Computed values

formula & space group & system & functional & remark & result \\
\hline
Ag$_{6}$SiO$_{4}$(SO$_{4}$) & I4$_{1}$/amd & - & r²SCAN & - & formation energy per atom -1.08 eV per atom \\
HfMoZn4 & F-43m & - & r²SCAN & - & cell volume per atom 14.7 Å³/atom \\
RuPt15Si8 & F-43m & - & r²SCAN & - & formation energy per atom -0.78 eV per atom \\
Ga$_{6}$Si$_{5}$ & R$\bar{3}$c & - & HSE06 & - & calculated band gap 0.73 eV \\
ZrTi$_{2}$N$_{4}$ & Pnma & neutral N vacancy defect & r²SCAN & - & vacancy-induced Δμ$_{tot}$ 0.00 Bohr magnetons \\
Rb$_{3}$Br$_{2}$Cl & P4/mmm & - & r2SCAN+rVV10 & - & crystal density 3.86 g/cc; decomposition energy (negative if stable) 5 meV atom⁻¹; E$_{coh}$ 3.21 eV per atom \\
Fe$_{5}$Ir$_{3}$ & Cmmm & - & r²SCAN & - & elongation of the equilibrium crystal shape 1.001; flatness of the equilibrium crystal shape 1.02; area-weighted mean surface energy from the Wulff construction 2.56 J/m2; ΔE$_{f}$ (5 nm particle) 0.092 eV per atom; sphericity of the Wulff shape 0.96 \\
BiScO$_{4}$ & I4$_{1}$md & - & HSE06 & - & formation energy per atom -1.96 eV per atom \\
ordered Mg$_{0.25}$Hg$_{0.75}$Se & P$\bar{4}$3m & - & r2SCAN+rVV10 & - & shear elastic modulus 13 GPa; E 37 GPa \\
La$_{4}$InTe$_{3}$ & I4/mmm & - & r2SCAN+rVV10 & - & calculated band gap 0.00 eV \\
Ti3TaIn2 & P4/mmm & - & r²SCAN & - & formation energy per atom -0.20 eV per atom \\
Heusler Co$_{2}$FeGe(110) slab & - & - & RPBE & on (110), nearest to Co & RPBE dissociative adsorption energy of H$_{2}$ (adjacent fragments) -1.13 eV \\